crystal, system, method, remark, result
"CHF3 on NH2/H-terminated Si(100)-(2×1), one of each per dimer, with the NH2 groups all on one side of the dimer row", molecularly adsorbed at 0.85 per nm², rev-vdW-DF2//r2SCAN+rVV10, not checked against measurements, E_ad (negative values indicate attraction to the surface) -0.24 eV
amorphous InGaZnO4, "O atom (bonded to 2 In, 1 Ga and 1 Zn; 3.58 Å from the defect) at an O vacancy (charge 0; the missing O was bonded to 1 In, 1 Ga and 1 Zn; nearest metals In at 1.8 Å, Zn at 1.9 Å, Ga at 2.3 Å, In at 2.9 Å and In at 3.5 Å)", r2SCAN, such values missed their lab check; a learned potential made the glass, C_Q(¹⁷O) -2.27 MHz; electric-field-gradient (EFG) asymmetry η 0.29
exchange reaction Pt(CH2CHCH2)2(g) + AlCl3(g) → Pt(CH2CHCH2)Cl(g) + Al(CH2CHCH2)Cl2(g), -, ωB97X-D3(BJ), -, ΔS of reaction at 1 bar and 298 K 44.5 J/(mol K); ΔZPVE from reactants to products -2.5 kJ mol⁻¹
gas-phase dissociation YCl2(OiPr)⁻ → YCl(OiPr)⁻ + Cl, -, ωB97M-V//ωB97X-D3(BJ), not checked against measurements, dissociation energy at 0 K 5.24 eV
"Hf0.5Zr0.5O2, orthorhombic, space group Pbcn (No. 60)", "polar-phase (001) in-plane lattice, ε_∥ = -3%, this phase in its lowest-energy epitaxial orientation, single quasirandom Hf16Zr16O64 supercell", PBEsol, not checked against measurements, total energy relative to the ferroelectric orthorhombic (Pca2_1) film 19.6 meV per formula unit
amorphous HfO2 with 6.7 OH per 100 Å² of surface, "reaction C4H10O3P* + H2 → BuPO3H2 + H* at a full inhibitor layer of butylphosphonic acid (bound by BuPO3H2 + OH* → PC4H10O3* + H2O; 3.3 per nm²), 1.19 nm² supercell, gas pressure 10 Pa", transition-state theory on ωB97M-V//r2SCAN+rVV10, r2SCAN+rVV10 missed its lab check on layers' densities and losses; one patch of a glass that a learned potential made; the loss may only thin the layer, "lg(r_net / s⁻¹) per site, competing pathways excluded, T = 150 °C -35.1; lg(r_net / s⁻¹) per site, competing pathways excluded, T = 250 °C -26.4; lg(r_net / s⁻¹) per site, competing pathways excluded, T = 350 °C -20.5; lg(r_net / s⁻¹) per site, competing pathways excluded, T = 450 °C -16.2"
"Ta(NMe2)5 adsorbed on bare CoSi2(111), ending in a Si-Co-Si trilayer", molecularly adsorbed at 0.91 per nm², r2SCAN+rVV10, "at best metastable, as a reacted form is lower in r2SCAN+rVV10", length of the shortest adsorbate-to-surface N-Si bond 1.95 Å; largest change in Ta-N bond length on adsorption 0.327 Å; largest change in C-N bond length on adsorption 0.046 Å
amorphous SiO2 with 4.1 OH per 100 Å² of surface, "(dimethylamino)trimethylsilane adsorbed, 1.45 nm² supercell, gas pressure 10 Pa", transition-state theory on optB88-vdW//r2SCAN+rVV10, not checked against measurements; one patch of a glass that a learned potential made; the slab has a lower form, "base-10 logarithm of the equilibrium fractional coverage of the intact adsorbate at 250 °C, without reactions -2.4"